According to transition-state theory on r2SCAN+rVV10, the reaction O-InMe2* + H2O2 → O-InMe(OMe)* + H2O (oxidant's insertion; following O-H* + InMe3 → O-InMe2* + CH4; the grafted In is bonded to one O and one OH of the surface) on α-cristobalite SiO₂(101) surface with 4.9 single silanol groups/nm² (cell area 1.63 nm²) (remark: not checked against measurements; a higher saddle may lie on the way; other bonds change too) has a log10 of the rate of crossing the barrier in s⁻¹ (from the gas at 1 Torr, per free site, 100 °C) of 0.3, a log10 of the rate of crossing the barrier in s⁻¹ (from the gas at 1 Torr, per free site, 200 °C) of 0.5, a log10 of the rate of crossing the barrier in s⁻¹ (from the gas at 1 Torr, per free site, 300 °C) of 0.7, a log10 of the rate of crossing the barrier in s⁻¹ (from the gas at 1 Torr, per free site, 400 °C) of 0.9, a log10 of the rate constant of crossing the barrier in s⁻¹ (from the adsorbed state, 100 °C) of 0.5 and a log10 of the rate constant of crossing the barrier in s⁻¹ (from the adsorbed state, 200 °C) of 3.3.
At the transition-state theory on r2SCAN+rVV10 level, the reaction AsH3(g) + Cl* → AsH2* + HCl(g) (exchange with a surface group; the two bonds swap partners) at a surface Ge atom on Ge(110)-Cl surface (1.36 nm² supercell) (remark: not checked against measurements; includes the strain of a crowded layer) shows a log10 of the rate of crossing the barrier in s⁻¹ (from the gas at 1 Torr, per free site, 300 °C) of -15.0, a log10 of the rate of crossing the barrier in s⁻¹ (from the gas at 1 Torr, per free site, 400 °C) of -12.4, a log10 of the rate of crossing the barrier in s⁻¹ (from the gas at 1 Torr, per free site, 500 °C) of -10.5, a log10 of the rate constant of crossing the barrier in s⁻¹ (from the adsorbed state, 300 °C) of -7.3 and a log10 of the rate constant of crossing the barrier in s⁻¹ (from the adsorbed state, 400 °C) of -4.7.
At the transition-state theory on r2SCAN+rVV10 level, the etch step H(g) → H (on the site's own Si), with the surface's N-Si parted (the first reaction of H• near the Si-N back bond (to *NH) of (*N)2(*NH)SiF) on β-Si3N4(0001) with 6.0 F and 6.0 NH per nm² (1.50 nm² cell) (remark: this method missed its lab check on barriers; a lower path may exist; another bond may react more easily; semilocal DFT tends to lower or remove radicals' barriers; the saddle may be that of another motion) shows a log10 of the rate of crossing the barrier in s⁻¹ (from the gas at 1 Torr, per free site, 25 °C) of -18.5, a log10 of the rate of crossing the barrier in s⁻¹ (from the gas at 1 Torr, per free site, 250 °C) of -8.7 and a log10 of the rate of crossing the barrier in s⁻¹ (from the gas at 1 Torr, per free site, 600 °C) of -3.5.
According to transition-state theory on HSE06-D3(BJ)//r2SCAN+rVV10 with a ωB97M-V cluster correction, the etch step (*Si)(*SiH)2Si(CH3) + HF(g) → (*Si)(*SiH)SiF(CH3) + *SiH2 (HF breaking the Si-Si chain bond) on slab of Si(110) whose top-layer atoms are each capped with one H (cell area 1.25 nm²) (remark: r2SCAN+rVV10 missed its lab check on barriers) has a log10 of the rate of crossing the barrier in s⁻¹ (from the gas at 1 Torr, per free site, 25 °C) of -31.6, a log10 of the rate of crossing the barrier in s⁻¹ (from the gas at 1 Torr, per free site, 250 °C) of -17.1, a log10 of the rate of crossing the barrier in s⁻¹ (from the gas at 1 Torr, per free site, 600 °C) of -9.2 and a log10 of the rate constant of crossing the barrier in s⁻¹ (from the adsorbed state, 25 °C) of -24.6.
At the transition-state theory on RPBE//r2SCAN+rVV10 level, the etch step F2(g) → F (on a further Ge) + F (on the site's neighbour Si and a further Ge), with the surface's Si-Ge parted (the first reaction of F2 near the Si-Si back bond of (*Si)2SiF2; once the site has reacted with 1 F2) on (2×1)-reconstructed Si₀.₅Ge₀.₅(100) surface with each dimer atom terminated by one fluorine atom (near the site: one Si that starts bonded to Si at 2.33, Ge at 2.39, Ge at 2.39 and Ge at 2.40 Å, 1.22 nm² cell) (remark: r2SCAN+rVV10 missed its lab check on barriers; another bond may react more easily; one random arrangement of the alloy) shows a log10 of the rate of crossing the barrier in s⁻¹ (from the gas at 1 Torr, per free site, 25 °C) of -3.2, a log10 of the rate of crossing the barrier in s⁻¹ (from the gas at 1 Torr, per free site, 250 °C) of -0.4 and a log10 of the rate of crossing the barrier in s⁻¹ (from the gas at 1 Torr, per free site, 600 °C) of 1.2.